crystal, space group, case, experiment, functional, result
ScMo₂O₆ (scandium molybdenum oxide), #4, -, -, r²SCAN+U, bulk elastic modulus 215 GPa
Pd₄Sb₃Te₅, #146, -, -, r²SCAN+rVV10, modulus of rigidity (G) 33 GPa; modulus of elasticity in tension 89 GPa
ScAsO4, I41/a, (001) surface, -, r²SCAN+rVV10, ionisation energy 8.14 eV
RaAg₂S₂ (radium silver sulfide), #141, -, -, HSE06 hybrid DFT, calculated band gap 3.15 eV
Tb-Ni-Cd compound Tb₂Ni₂Cd, #65, -, -, r2SCAN meta-GGA, formation energy -0.45 eV per atom
Y2Ge, P-62m, (10-10) surface, -, r2SCAN meta-GGA, surface energy σ 1.08 J/m²
LiRhIn4, I4/mcm, -, -, r²SCAN+rVV10, formation energy -0.34 eV per atom
orthorhombic perovskite GaGdO₃, -, -, -, PBE0, highest magnetic moment on any atom 6.87 Bohr magnetons; saturation magnetisation μ_0M_s 0.00 T; min(E_non-FM) − E_FM -1 meV per magnetic atom
TlSc24In7S48, R3, -, -, r²SCANh, calculated band gap 1.95 eV
SnHgB₄C₁₆N₁₆, #164, -, -, HSE06+D3, formation energy 0.38 eV per atom
Fe-Co-Sn compound Fe₂Co₅Sn, #55, -, -, r2SCAN meta-GGA, cell volume per atom 12.3 Å3/atom
BiPbSe₂F, #129, -, -, r²SCAN+rVV10, bulk elastic modulus 54 GPa
TiO₂-II(111), -, -, "TiO2 (anatase, I41/amd): ionisation energy = 7.3 eV (valence band maximum relative to vacuum)", r2SCAN meta-GGA, ionisation energy 7.54 eV
AlZr₂N MAX phase, -, neutral vacancy on the aluminum sublattice (VAl), -, r2SCAN meta-GGA, ΔM_tot per vacancy 1.37 Bohr magnetons
Cu8Au, I4/mmm, -, -, r2SCAN meta-GGA, net magnetization 0.00 Bohr magnetons per atom
Cu₂MgO₄ (copper magnesium oxide), #141, -, -, HSE06 hybrid DFT, calculated E_g^dir 2.71 eV